Computed values

gaseous SiMe3(tBu), name: (tert-butyl)trimethylsilane by binary-encounter-Bethe (BEB) theory on Hartree-Fock orbitals with an ωB97M-V threshold (remark: not checked against measurements) -> peak electron-impact TICS 22.6 Å², electron ionization (EI) cross-section peak energy 73 eV
gaseous AsHMe, name: hydrido(methyl)arsenic by binary-encounter-Bethe (BEB) theory on Hartree-Fock orbitals with an ωB97M-V threshold (remark: not checked against measurements) -> peak electron-impact TICS 7.59 Å², electron ionization (EI) cross-section peak energy 61 eV
gaseous SiH3(Me-amd), name: (N,N'-dimethylacetamidinato)silane by binary-encounter-Bethe (BEB) theory on Hartree-Fock orbitals with an ωB97M-V threshold (remark: not checked against measurements) -> peak electron-impact TICS 18.0 Å², electron ionization (EI) cross-section peak energy 74 eV
gaseous Ta(SiMe3)Cl4, name: tetrachloro(trimethylsilyl)tantalum by binary-encounter-Bethe (BEB) theory on Hartree-Fock orbitals with an ωB97M-V threshold (remark: not checked against measurements; Hartree-Fock's electronic state may differ from DFT's) -> peak electron-impact TICS 27.4 Å², electron ionization (EI) cross-section peak energy 72 eV
gaseous NiO(OH), name: hydroxooxonickel by binary-encounter-Bethe (BEB) theory on Hartree-Fock orbitals with an ωB97M-V threshold (remark: not checked against measurements; its ionization threshold is unsure; Hartree-Fock's electronic state may differ from DFT's) -> peak electron-impact TICS 5.92 Å², electron ionization (EI) cross-section peak energy 108 eV
gaseous Cr(CO)3, name: tricarbonylchromium by binary-encounter-Bethe (BEB) theory on Hartree-Fock orbitals with an ωB97M-V threshold (remark: not checked against measurements; Hartree-Fock's electronic state may differ from DFT's; a ground state's spin is unsure) -> peak electron-impact TICS 11.3 Å², electron ionization (EI) cross-section peak energy 94 eV
gaseous W(iPr)Cl5, name: pentachloro(isopropyl)tungsten by binary-encounter-Bethe (BEB) theory on Hartree-Fock orbitals with an ωB97M-V threshold (remark: not checked against measurements; Hartree-Fock's electronic state may differ from DFT's) -> peak electron-impact TICS 26.6 Å², electron ionization (EI) cross-section peak energy 74 eV
gaseous AlMe2(tBu), name: (tert-butyl)dimethylaluminium by binary-encounter-Bethe (BEB) theory on Hartree-Fock orbitals with an ωB97M-V threshold (remark: not checked against measurements) -> peak electron-impact TICS 20.0 Å², electron ionization (EI) cross-section peak energy 70 eV
gaseous BClI2, name: chlorodiiodoborane by binary-encounter-Bethe (BEB) theory on Hartree-Fock orbitals with an ωB97M-V threshold (remark: not checked against measurements) -> peak electron-impact TICS 14.6 Å², electron ionization (EI) cross-section peak energy 59 eV
gaseous MoH, name: molybdenum monohydride by binary-encounter-Bethe (BEB) theory on Hartree-Fock orbitals with an ωB97M-V threshold (remark: not checked against measurements; Hartree-Fock's electronic state may differ from DFT's) -> peak electron-impact TICS 6.71 Å², electron ionization (EI) cross-section peak energy 58 eV
gaseous CF2I, name: difluoroiodomethyl radical by binary-encounter-Bethe (BEB) theory on Hartree-Fock orbitals with an ωB97M-V threshold (remark: not checked against measurements) -> peak electron-impact TICS 7.92 Å², electron ionization (EI) cross-section peak energy 78 eV
gaseous HfMeF, name: fluoro(methyl)hafnium by binary-encounter-Bethe (BEB) theory on Hartree-Fock orbitals with an ωB97M-V threshold (remark: not checked against measurements; Hartree-Fock's electronic state may differ from DFT's; the spin-orbit correction may lower a closed shell slightly too much) -> peak electron-impact TICS 8.99 Å², electron ionization (EI) cross-section peak energy 68 eV
gaseous CrO3, name: chromium trioxide by binary-encounter-Bethe (BEB) theory on Hartree-Fock orbitals with an ωB97M-V threshold (remark: not checked against measurements; its ionization threshold is unsure; Hartree-Fock's electronic state may differ from DFT's) -> peak electron-impact TICS 6.56 Å², electron ionization (EI) cross-section peak energy 106 eV
gaseous MoI3, name: molybdenum triiodide by binary-encounter-Bethe (BEB) theory on Hartree-Fock orbitals with an ωB97M-V threshold (remark: not checked against measurements; its ionization threshold is unsure; Hartree-Fock's electronic state may differ from DFT's) -> peak electron-impact TICS 19.9 Å², electron ionization (EI) cross-section peak energy 56 eV
gaseous PbI4, name: lead tetraiodide by binary-encounter-Bethe (BEB) theory on Hartree-Fock orbitals with an ωB97M-V threshold (remark: not checked against measurements; too low, as an outer core shell is left out) -> peak electron-impact TICS 25.7 Å², electron ionization (EI) cross-section peak energy 52 eV
gaseous c-C3F6, name: hexafluorocyclopropane by binary-encounter-Bethe (BEB) theory on Hartree-Fock orbitals with an ωB97M-V threshold -> peak electron-impact TICS 9.66 Å²